Compound	Case	Theory	Remark	Result
clean W(110) surface	reaction SiH(NMe2)3 → Si(NMe2)3* + H* (SiH(NMe2)3 = tris(dimethylamino)silane) at a full inhibitor layer of butanethiol (bound by BuSH → C4H9S* + ½ H2; 6.1 per nm²), surface cell area 1.48 nm²	r²SCAN+rVV10	not checked against measurements; from a constrained structure, not a true saddle; the inhibitors move aside, over an unknown barrier	energy of the transition state with respect to the separated reactants 7.18 eV; activation energy Ea referenced to the adsorbed state 7.63 eV
clean Co(0001) surface	reaction [C4H9O3P]H* + Hf(NMe2)4 → [C4H9O3P]Hf(NMe2)3* + HNMe2 (Hf(NMe2)4 = tetrakis(dimethylamido)hafnium) at a full inhibitor layer of butylphosphonic acid (bound by BuPO3H2 → PC4H10O3* + ½ H2; 5.4 per nm²), less one molecule per cell,, surface cell area 1.47 nm²	rev-vdW-DF2//r²SCAN+rVV10	not checked against measurements; an unconfirmed saddle	energy of the transition state with respect to the separated reactants 1.42 eV; activation energy Ea referenced to the adsorbed state 2.03 eV
clean Mo(110) surface	reaction MoO2Cl2 → MoO2Cl* + Cl* at a full inhibitor layer of benzenethiol (bound by PhSH → C6H5S* + ½ H2; 2.0 per nm²), surface cell area 1.54 nm²	r²SCAN+rVV10	not checked against measurements; the inhibitors move aside, over an unknown barrier	energy of the transition state with respect to the separated reactants -1.93 eV; activation energy Ea referenced to the adsorbed state 0.39 eV; ΔE, separated reactants → adsorbed products -3.30 eV
non-crystalline HfO2 with 6.7 surface OH groups per square nanometer	reaction O-[C6H15Si]* + HfCl4 → O-HfCl3* + [C6H15Si]Cl at a full inhibitor layer of butyl(dimethylamino)dimethylsilane (bound by SiMe2(nBu)(NMe2) + H* → SiC6H15* + C2H7N; 2.5 per nm²), surface cell area 1.19 nm²	rev-vdW-DF2//r²SCAN+rVV10	not checked against measurements; one patch of a glass that a learned potential made	energy of the transition state with respect to the separated reactants 1.65 eV; activation energy Ea referenced to the adsorbed state 2.12 eV; ΔE, separated reactants → adsorbed products -0.43 eV; reaction energy to the fully separated products, referenced to the separated reactants -0.17 eV
clean Cu(111) surface	reaction TiI4 → TiI3* + I* at a full inhibitor layer of butanethiol (bound by BuSH → C4H9S* + ½ H2; 6.1 per nm²), surface cell area 1.48 nm²	rev-vdW-DF2//r²SCAN+rVV10	not checked against measurements; a surface atom is drawn up, over an unknown barrier; from a constrained structure, not a true saddle; its electronic state is in doubt	energy of the transition state with respect to the separated reactants 2.41 eV; activation energy Ea referenced to the adsorbed state 2.97 eV; transition-state energy difference between the inhibited and uninhibited surfaces (inhibited − uninhibited, each at its best site) 4.49 eV
native cobalt oxide, modelled as wurtzite CoO(0001) with 5.7 bridging OH/nm²	reaction Ru(tmm)(CO)3 → Ru(tmm)(CO)2* + CO (Ru(tmm)(CO)3 = tricarbonyl(trimethylenemethane)ruthenium) at a full inhibitor layer of butanethiol (bound by BuSH + OH* → C4H9S* + H2O; 5.7 per nm²), less one molecule per cell,, surface cell area 1.40 nm²	rev-vdW-DF2//r²SCAN+rVV10	not checked against measurements; a higher saddle may lie on the way; this method nearly closes the oxide's gap	energy of the transition state with respect to the separated reactants 3.12 eV; activation energy Ea referenced to the adsorbed state 3.53 eV; transition-state energy difference between the inhibited and uninhibited surfaces (inhibited − uninhibited, each at its best site) 2.21 eV
(2×2) oxygen-covered Ru(0001) surface (¼ ML in threefold hcp sites)	reaction HfCl4 → HfCl3* + Cl* at a full inhibitor layer of butanethiol (bound by BuSH → C4H9S* + ½ H2; 5.7 per nm²), surface cell area 1.76 nm²	rev-vdW-DF2//r²SCAN+rVV10	not checked against measurements; the inhibitors move aside, over an unknown barrier; the top may be a constrained point on the way into the layer	energy of the transition state with respect to the separated reactants 2.36 eV; activation energy Ea referenced to the adsorbed state 2.64 eV; transition-state energy difference between the inhibited and uninhibited surfaces (inhibited − uninhibited, each at its best site) 4.26 eV
bare (100) face of TiN	reaction [C5H7O2]* + Mo(CO)6 → [C5H7O2]Mo(CO)5* + CO at a full inhibitor layer of acetylacetone (enol) (bound by Hacac → C5H7O2* + ½ H2; 3.4 per nm²), surface cell area 1.78 nm²	optB88-vdW//r²SCAN+rVV10	not checked against measurements; from a constrained structure, not a true saddle	energy of the transition state with respect to the separated reactants 3.71 eV
hydroxylated m-ZrO2(-111) surface (4.5 bridging OH/nm²)	reaction O-H* + HfCl4 → O-HfCl3* + HCl at a full inhibitor layer of acetic acid (bound by AcOH + OH* → C2H3O2* + H2O; 4.5 per nm²), less one molecule per cell,, surface cell area 1.33 nm²	optB88-vdW//r²SCAN+rVV10	not checked against measurements	energy of the transition state with respect to the separated reactants -1.50 eV; activation energy Ea referenced to the adsorbed state 0.66 eV; transition-state energy difference between the inhibited and uninhibited surfaces (inhibited − uninhibited, each at its best site) 0.61 eV; ΔE, separated reactants → adsorbed products -1.63 eV; reaction energy to the fully separated products, referenced to the separated reactants -0.97 eV
amorphous Al2O3 with 7.2 OH per nm² after the reaction O-H* + Ru(EtCp)(dmpd) → O-Ru(EtCp)* + Hdmpd	reaction Ru(EtCp)* + H2 → RuH* + EtCpH, surface cell area 1.11 nm²	optB88-vdW//r²SCAN+rVV10	not checked against measurements; from a constrained structure, not a true saddle; one patch of a glass that a learned potential made; the reference surface relaxed to a lower form; the slab has a lower form	energy of the transition state with respect to the separated reactants 0.69 eV
clean NiSi(010) (Pnma setting, b the shortest axis)	reaction Ru(EtCp)2 → Ru(EtCp)* + EtCp* (Ru(EtCp)2 = bis(ethylcyclopentadienyl)ruthenium) at a full inhibitor layer of (dimethylamino)trimethylsilane (bound by SiMe3(NMe2) → SiC5H14N* + ½ H2; 0.9 per nm²), surface cell area 1.13 nm²	r²SCAN+rVV10	not checked against measurements; from a constrained structure, not a true saddle; the slab has a lower form	energy of the transition state with respect to the separated reactants 0.68 eV; activation energy Ea referenced to the adsorbed state 1.85 eV; transition-state energy difference between the inhibited and uninhibited surfaces (inhibited − uninhibited, each at its best site) 2.56 eV
amorphous Si3N4 surface with 4.3 NH2 nm⁻² and 4.3 NH nm⁻²	reaction Mo(CO)6 → Mo(CO)5* + CO at a full inhibitor layer of octylphosphonic acid (bound by OctPO3H2 + NH2* → PC8H18O3* + NH3; 4.3 per nm²), less one molecule per cell,, surface cell area 1.16 nm²	r²SCAN+rVV10	not checked against measurements; a structure isn't fully relaxed; from a constrained structure, not a true saddle; its edge-sharing tetrahedra may be unusually reactive; one patch of a glass that a learned potential made; the reference layer relaxed to a lower form; the slab has a lower form	energy of the transition state with respect to the separated reactants 5.23 eV; activation energy Ea referenced to the adsorbed state 5.72 eV; transition-state energy difference between the inhibited and uninhibited surfaces (inhibited − uninhibited, each at its best site) 4.69 eV
hydroxylated (0001) surface of wurtzite ZnO with 5.6 bridging OH groups per nm²	reaction [C6H5N]H* + Ru(EtCp)2 → [C6H5N]Ru(EtCp)* + EtCpH (Ru(EtCp)2 = bis(ethylcyclopentadienyl)ruthenium) at a full inhibitor layer of aniline (bound by aniline + OH* → C6H6N* + H2O; 4.9 per nm²), less one molecule per cell,, surface cell area 1.44 nm²	rev-vdW-DF2//r²SCAN+rVV10	not checked against measurements; from a constrained structure, not a true saddle; the polar slab has an unscreened field	energy of the transition state with respect to the separated reactants 5.79 eV; activation energy Ea referenced to the adsorbed state 6.38 eV
SiOCH, modeled as methylated amorphous SiO2 with 2.8 Si-CH3 and 1.4 OH per nm²	reaction O-H* + Ir(MeCp)(chd) → O-Ir(MeCp)(chd·H)* (Ir(MeCp)(chd) = (1,3-cyclohexadiene)(methylcyclopentadienyl)iridium) at a full inhibitor layer of (dimethylamino)trimethylsilane (bound by SiMe3(NMe2) + H* → SiC3H9* + C2H7N; 0.7 per nm²), surface cell area 1.45 nm²	HSE06-D3(BJ)//r²SCAN+rVV10	not checked against measurements; one patch of a glass that a learned potential made; the slab may have a lower form	energy of the transition state with respect to the separated reactants 1.36 eV; activation energy Ea referenced to the adsorbed state 2.15 eV; transition-state energy difference between the inhibited and uninhibited surfaces (inhibited − uninhibited, each at its best site) 0.75 eV; ΔE, separated reactants → adsorbed products 0.04 eV
NH2/OH/NH-terminated amorphous Si2N2O (1.7, 3.4 and 3.4 groups/nm², respectively)	reaction O-[C3H9Si]* + Hf(NMe2)4 → O-Hf(NMe2)3* + [C3H9Si]NMe2 (Hf(NMe2)4 = tetrakis(dimethylamido)hafnium) at a full inhibitor layer of (dimethylamino)trimethylsilane (bound by SiMe3(NMe2) + H* → SiC3H9* + C2H7N; 2.5 per nm²), less one molecule per cell,, surface cell area 1.18 nm²	rev-vdW-DF2//r²SCAN+rVV10	not checked against measurements; from a constrained structure, not a true saddle; its edge-sharing tetrahedra may be unusually reactive; one patch of a glass that a learned potential made; the slab has a lower form	energy of the transition state with respect to the separated reactants 1.90 eV; activation energy Ea referenced to the adsorbed state 2.65 eV